Simulation summary

The H(i)–Sn(Zn) complex in B4 zinc oxide (charge state +1, Cs symmetry) was studied in PBEsol at r²SCAN's lattice, where its H–O bond length at the defect equals 0.993 Å and its H···O distance from the defect H atom to the nearest acceptor it points toward equals 2.071 Å.

Within harmonic transition-state theory on optB88-vdW//rev-vdW-DF2, BH2Br* → BH2* + Br* on Mo(111) (remark: the same calculation in rev-vdW-DF2 missed its lab check on barriers; no saddle, as the path falls straight to the products; a reactant or product has no intact minimum) is found to have a log10(k_rev/s⁻¹) at 300 °C, per site at unit coverages of -2.2.

The reaction Si2H6(g) → Si2H5* + H* (dissociative adsorption; Si2H5 goes to the Si rest atom and H to the Si adatom) at an adatom and the nearest rest atom (bare Si and bare Si) on clean Si(111)-2×2 with adatoms (1.54 nm² cell) was studied in r²SCAN+rVV10 (remark: not checked against measurements), where its adsorption energy of the reactant before it reacts (negative values mean binding) equals -0.36 eV and its product energy referenced to the separated reactants equals -2.09 eV.

Zr-N scission by HF at an oxidized Zr nitride surface (aqueous, cluster model Zr(OH)3-NHZr(OH)3) (3 extra explicit H2O, [etchant] = 1 M, incoming ligand coordinates to the metal first) was studied in ωB97M-V/SMD//B3LYP-D4 (remark: this method missed its lab check; no saddle was found, so a constrained structure stands in for it; includes the metal's uptake of water; the metal may hold too few waters; forms with a further bridge, which can be much lower, were left out), where its electronic energy ΔE of the second TS (rupture of the Zr–N bond) measured from the separated reactants equals -190.8 kJ/mol.